{"formula": "tetragonal BiCuSr", "sg": "I4₁md", "xc": "PBEsol", "remark": "without LO-TO splitting", "highest zone-center phonon frequency [cm⁻¹]": 172}
{"formula": "Ta2MoN3", "sg": "R32", "xc": "HSE06", "longitudinal speed of sound in a polycrystal [km/s]": 7.139, "transverse speed of sound in a polycrystal [km/s]": 4.117, "elastic Debye temperature [K]": 623.2}
{"formula": "monoclinic FeMn₂CrTa₂", "sg": "C2/m", "xc": "rVV10", "net magnetic moment [μB per atom]": 0.54}
{"formula": "orthorhombic Al₂MgBaSi", "sg": "Imm2", "xc": "r²SCAN", "resistivity at 300 K [μΩ cm]": 52.8}
{"formula": "orthorhombic AlZn₂NO₂", "sg": "Cmc2₁", "xc": "r²SCAN+D3(BJ)", "remark": "without LO-TO splitting", "highest zone-center phonon frequency [cm⁻¹]": 793}
{"formula": "211 MAX phase AlTa₂C", "case": "ε_biax = +2.4% in the (101̄0) plane", "xc": "HSE06", "density of states within about 0.2 eV of the Fermi level [states/eV per atom]": 0.278, "energy relative to the unstrained cell [meV/atom]": 19.13, "mean in-plane stress, positive in tension [GPa]": 8.901}
{"formula": "orthorhombic Al₄CuPtRu₂", "sg": "C222", "xc": "r²SCAN", "electron-phonon coupling constant λ": 0.330, "electrons' mean free path at 300 K [nm]": 5.162}
{"formula": "monoclinic TaWNb₂C₄", "sg": "Cm", "xc": "HSE06", "density of states within about 0.2 eV of the Fermi level [states/eV per atom]": 0.440}